Computed values

With WC, we obtain for LuGa2AlO6 (R3, #146) (remark: doubtful: it includes the strain energy of another functional's geometry) an E_f of -2.62 eV per atom.
Calculations on CuGaO2 (P3m1) with PBE yield an E_f of -1.03 eV per atom.
With SevenNet-l3i5 (machine-learned potential), we obtain for GdGa2AlO6 (Cm, #8) an E_f of -2.45 eV per atom.
With PBE, we obtain for Al4BiAs2Sb (R3m, #160) an E_f of -0.21 eV per atom.
With PET-MAD-S 1.6 (machine-learned potential), we obtain for ZnPbZr2S6 (Pmm2, #25) an E_f of -1.22 eV per atom.
With MACE-MPA-0 (machine-learned potential), we obtain for GaAlAsBi (I212121) an E_f of -0.14 eV per atom.
With AM05, we obtain for SrLa (R-3m, #166) an E_f of 0.11 eV per atom.
Calculations on cubic spinel Zn2GeO4 (Fd-3m) with SevenNet-0+D3(BJ) (machine-learned potential) yield an E_f of -1.59 eV per atom.
Calculations on W4Se3Te5 (P3m1) with rev-vdW-DF2 yield an E_f of -0.21 eV per atom.
Calculations on ordered Si0.5Ge0.5 (R-3m, #166) with PET-OMAD-S (machine-learned potential) yield an E_f of 0.01 eV per atom.
With SCAN, we obtain for Li2MgPb (Fm-3m, #225) an E_f of -0.42 eV per atom.
Calculations on TiSSe (P-3m1, #164) with PBE (remark: doubtful: it includes the strain energy of another functional's geometry) yield an E_f of -1.11 eV per atom.